Relaxed structures from a DFT study of the reaction Mo((CH3)3CN)2(N(CH3)2)2* → Mo((CH3)3CN)(N(CH3)2)2* + (CH3)3CN* on Si-terminated tetragonal MoSi2(112) precovered with 4.8 CH3 per nm²

They can include metastable forms and reference structures, such as a clean host or a free molecule. Learned potentials proposed many of the starting structures, and made any amorphous part.

A slab (C8H24Mo32Si80), relaxed in rev-vdW-DF2 with the first 64 atoms held:
144
Lattice="12.8556 0 0 -0.0108 12.8556 0 0 0 27.5" pbc="T T F"
Si 0.033 0.033 6
Si 6.461 0.033 6
Si 3.244 3.247 6
Si 9.672 3.247 6
Si 0.028 6.461 6
Si 6.456 6.461 6
Si 3.239 9.675 6
Si 9.667 9.675 6
Si 4.03 0.817 6.673
Si 10.458 0.817 6.673
Si 0.814 4.031 6.673
Si 7.242 4.031 6.673
Si 4.025 7.245 6.673
Si 10.453 7.245 6.673
Si 0.808 10.459 6.673
Si 7.236 10.459 6.673
Mo 1.63 1.631 7.321
Mo 8.058 1.631 7.321
Mo 4.841 4.845 7.321
Mo 11.269 4.845 7.321
Mo 1.624 8.059 7.321
Mo 8.052 8.059 7.321
Mo 4.836 11.273 7.321
Mo 11.263 11.273 7.321
Si 5.657 2.445 7.968
Si 12.085 2.445 7.968
Si 2.44 5.659 7.968
Si 8.868 5.659 7.968
Si 5.652 8.873 7.968
Si 12.079 8.873 7.968
Si 2.435 12.087 7.968
Si 8.863 12.087 7.968
Si 0.015 0.015 8.641
Si 6.443 0.015 8.641
Si 3.226 3.229 8.641
Si 9.654 3.229 8.641
Si 0.01 6.443 8.641
Si 6.438 6.443 8.641
Si 3.221 9.657 8.641
Si 9.649 9.657 8.641
Mo 4.042 0.829 9.289
Mo 10.47 0.829 9.289
Mo 0.826 4.043 9.289
Mo 7.253 4.043 9.289
Mo 4.037 7.257 9.289
Mo 10.465 7.257 9.289
Mo 0.82 10.471 9.289
Mo 7.248 10.471 9.289
Si 1.642 1.643 9.937
Si 8.069 1.643 9.937
Si 4.853 4.857 9.937
Si 11.281 4.857 9.937
Si 1.636 8.071 9.937
Si 8.064 8.071 9.937
Si 4.847 11.285 9.937
Si 11.275 11.285 9.937
Si 5.639 2.427 10.609
Si 12.066 2.427 10.609
Si 2.422 5.641 10.609
Si 8.85 5.641 10.609
Si 5.633 8.855 10.609
Si 12.061 8.855 10.609
Si 2.417 12.069 10.609
Si 8.845 12.069 10.609
Mo 0.009 0.022 11.244
Mo 3.216 3.22 11.231
Mo 9.661 3.223 11.246
Mo -0.002 6.428 11.223
Mo 6.443 6.453 11.221
Mo 3.232 9.664 11.224
Mo 6.448 0.013 11.252
Mo 9.643 9.66 11.26
Si 10.454 0.808 11.844
Si 0.812 4.028 11.836
Si 4.028 0.802 11.87
Si 7.213 4.06 11.868
Si 10.44 7.244 11.871
Si 4.021 7.256 11.864
Si 0.838 10.42 11.866
Si 7.226 10.452 11.881
Si 1.646 1.617 12.73
Si 11.257 4.861 12.726
Si 7.998 8.015 12.724
Si 8.049 1.655 12.752
Si 4.79 11.22 12.763
Si 11.281 11.263 12.76
Si 4.944 4.955 12.939
Si 1.762 8.188 13.019
Mo 5.626 2.428 13.114
Mo 2.409 5.622 13.138
Mo 8.839 5.62 13.129
Mo 5.609 8.833 13.141
Mo 12.058 8.843 13.115
Mo 2.395 12.054 13.129
Mo 12.049 2.411 13.182
Mo 8.825 12.053 13.162
Si 0.052 0.025 13.82
Si 6.425 0.044 13.809
Si 3.29 3.245 13.784
Si 9.649 3.28 13.829
Si 0.04 6.516 13.767
Si 9.658 9.627 13.827
Si 10.375 0.795 14.3
Si 0.794 4.024 14.288
Si 6.627 6.596 14.299
Si 3.349 9.802 14.288
Si 4.054 7.155 14.421
Si 3.951 0.818 14.483
Si 7.189 4 14.457
Si 10.475 7.144 14.489
Si 7.183 10.432 14.51
Si 0.721 10.465 14.454
H 7.883 7.769 16.05
C 7.037 7.071 16.122
C 3.619 10.047 16.185
C 7.178 3.674 16.34
C 3.706 6.792 16.274
C 0.409 10.449 16.338
C 3.973 0.949 16.389
H 2.62 6.875 16.436
C 10.682 7.081 16.387
C 7.282 10.682 16.407
H 7.254 2.584 16.486
H 3.992 5.746 16.469
H 4.651 9.792 16.461
H 12.195 10.667 16.491
H 3.414 11.088 16.465
H 6.211 7.593 16.62
H 4.498 1.861 16.707
H 10.952 6.049 16.667
H 7.345 6.22 16.741
H 11.482 7.76 16.713
H 8.193 11.248 16.654
H 6.411 11.266 16.741
H 4.484 0.082 16.833
H 2.94 0.976 16.771
H 6.228 4.011 16.784
H 2.943 9.404 16.766
H 0.614 9.451 16.755
H 8.015 4.162 16.861
H 9.753 7.343 16.912
H 1.008 11.196 16.877
H 4.225 7.446 16.985
H 7.287 9.729 16.953
